[r²SCAN + spin-orbit coupling + Boltzmann transport with a constant mean free path] C11b Hf2Cu, structure optimized with r2SCAN (remark: the same calculation in r2SCAN missed its lab check; a component's sign depends on the scattering that is assumed): ordinary weak-field Hall coefficient at 295 K (negative if electron-like) (field along a) = 0.303 ×10⁻¹⁰ m³/C, ordinary weak-field Hall coefficient at 295 K (negative if electron-like) (field along c) = -0.634 ×10⁻¹⁰ m³/C, ordinary weak-field Hall coefficient at 295 K (negative if electron-like) (averaged over directions) = -0.009 ×10⁻¹⁰ m³/C
[r²SCAN+rVV10] W (110), bare, reaction Hf(OtBu)4 → C16H35HfO4* + H* (by C-H scission; Hf(OtBu)4 = tetrakis(tert-butoxo)hafnium) at a full inhibitor layer of pyridine (bound by pyridine → C5H4N* + ½ H2; 4.7 per nm²), less one molecule per cell,, simulation cell cross-section 1.48 nm² (remark: the inhibitors move aside, over an unknown barrier): reacting C-H distance at the transition state = 1.61 Å, reacting H-W distance at the transition state = 1.84 Å, reacting C-W distance at the transition state = 2.42 Å
[DD-PBE0 on HSE06 geometries] HfZrO4 (Pc), La on Hf's site, polar orthorhombic phase, Hf and Zr in alternate (001) planes, charge 0, spin 1/2, about C1 symmetry, nucleus: Hf with 7 O at 2.09 to 2.20 Å, 2.13 Å from the atom with the most spin (remark: a lower, rearranged state exists; the defect's images may have set the spin's place; the isotropic part lacks core polarization): isotropic ¹⁷⁷Hf hyperfine coupling a = -15.3 MHz, axial ¹⁷⁷Hf hyperfine coupling b (A∥ = a + 2b) = -0.48 MHz
[rev-vdW-DF2 on r²SCAN+rVV10 geometries] single Cr atom on freestanding 1T-SnS2 monolayer with two S vacancies at nearest sites on opposite faces (remark: not checked against measurements): barrier to pass through the sheet from where it lands = 1.69 eV, barrier to pass through the sheet from its deepest site = 2.88 eV
[r²SCAN ΔSCF on r²SCAN+rVV10 geometries] Ru(0001) surface with a 1/4 ML p(2×2) oxygen adlayer in hcp hollow sites, Hf atom (bonded to 4 Br, and to O and 2 Ru of the surface) of intact adsorbed HfBr4, surface coverage 0.99 nm⁻² (remark: not checked against measurements; partly dissociated, with a bond stretched by over 18%; a bond of the surface opens; less sure for a transition metal in a compound): core-level Hf 4f7/2 binding-energy shift (relative to Hf bonded to 4 Br in gaseous HfBr4, after adding the adsorbate-free surface's work function) = -2.86 eV, initial-state part of the Hf 4f7/2 shift (relative to Hf bonded to 4 Br in gaseous HfBr4, after adding the adsorbate-free surface's work function) = -0.39 eV, final-state (screening) part of the Hf 4f7/2 shift (relative to Hf bonded to 4 Br in gaseous HfBr4, after adding the adsorbate-free surface's work function) = -2.47 eV
[r2SCAN] single Cu interstitial in amorphous SiO2 containing one OH group for every six Si atoms, q = +1, mean over supercells (remark: the glass is a bond-switching model): Bader charge of Cu (at the start of migration) = 0.75 e, net spin moment (at the start of migration) = 0 μB, distance from Cu to its nearest atom (at the start of migration) = 1.91 Å, strain energy of the glass (at the start of migration) = 0.55 eV
[ωB97M-V//ωB97X-D3(BJ)] gas-phase dissociation BMe2(OH2)⁻ (in loosely held pieces) → BMe(OH2) + CH3⁻ (remark: not checked against measurements; a ligand is only loosely held, with no true bond): dissociation energy at 0 K = 3.61 eV
[DD-PBE0] F on O's site in amorphous In-Zn oxide (In:Zn = 1:3), at an O site originally bonded to In at 2.08 Å, In at 2.11 Å, Zn at 2.15 Å, In at 2.35 Å, Fermi level at the conduction band minimum, against ½F2 and ½O2 (remark: a learned potential made the glass; not checked against measurements; one site in one model): formation energy (charge +1) = -1.08 eV, formation energy (charge -1) = 1.86 eV